formula & symmetry & case & functional & remark & top optical phonon [cm-1] \\
\hline
Sn$_4$SSe$_2$Te & P2/m, No. 10 & with the lattice vectors of Pb$_4$SSe$_2$Te & r²SCAN & without LO-TO splitting & 140 \\
Cu$_{2}$CdTiS$_{2}$Se$_{2}$ & C2 & - & r²SCAN & without LO-TO splitting & 403 \\
ordered BaSe$_{0.25}$Te$_{0.75}$ & Pmmm, No. 47 & - & r²SCAN & without LO-TO splitting & 121 \\
Bi$_3$Ba$_2$ & Immm, No. 71 & -1% equibiaxial strain in (001) & PBEsol & without LO-TO splitting & 112 \\
SrAgSi & P63/mmc & - & r²SCAN & without LO-TO splitting & 281 \\
half-Heusler IrNbGe & F-43m, No. 216 & - & PET-OMat-S (machine-learned potential) & without LO-TO splitting & 219 \\
InSc$_3$S$_6$ & R3, No. 146 & - & PBEsol & without LO-TO splitting & 341 \\
Cu2C & Fm-3m & - & HSE06 & without LO-TO splitting & 345 \\
NiTa$_2$ & Fmmm, No. 69 & - & r²SCAN & without LO-TO splitting & 225 \\
MnCs$_2$Cl$_5$Br & I4mm, No. 107 & - & MACE-MPA-0 (machine-learned potential) & without LO-TO splitting & 312 \\
NbRuPt2 & P4/mmm & - & PET-MAD-S 1.6 (machine-learned potential) & without LO-TO splitting & 206 \\
Zn$_2$Li$_2$Ca & I4/mmm, No. 139 & - & PBEsol & without LO-TO splitting & 372 \\
Ga$_2$NaKSi$_2$ & P4mm, No. 99 & - & PET-OMat-S (machine-learned potential) & without LO-TO splitting & 260 \\
InSc$_2$ZnN & P4/mmm, No. 123 & - & MACE-MPA-0 (machine-learned potential) & without LO-TO splitting & 327 \\
rhombohedral lead zirconate & R3m, No. 160 & - & PBEsol & without LO-TO splitting & 558 \\
Zn$_3$BeS$_4$ & P-43m, No. 215 & - & r2SCAN+D3(BJ)-ATM & without LO-TO splitting & 499 \\
CuAu-I Ga$_{0.5}$Al$_{0.5}$As & - & - & PBEsol & without LO-TO splitting & 367 \\
ordered Ba$_{0.25}$Ca$_{0.75}$Sn$_2$ & R32, No. 155 & - & PET-MAD-S 1.6 (machine-learned potential) & without LO-TO splitting & 181 \\
TiLuN$_2$ & R-3m, No. 166 & with the lattice vectors of YTiN$_2$ & PET-MAD-S 1.6 (machine-learned potential) & without LO-TO splitting & 605 \\
MoMg$_3$P$_4$ & Pmn2$_1$, No. 31 & under uniaxial strain of +1% in the [100] direction & r²SCAN & without LO-TO splitting & 426 \\
Nb$_3$Ti & Fm-3m, No. 225 & - & LDA & without LO-TO splitting & 223 \\
WFe3 & Pm-3m & - & PBEsol & without LO-TO splitting & 269 \\
GaLaSe$_2$ & P2$_1$, No. 4 & - & HSE06 & without LO-TO splitting & 230 \\
SrLiP & P4/nmm, No. 129 & - & HSE06 & without LO-TO splitting & 416 \\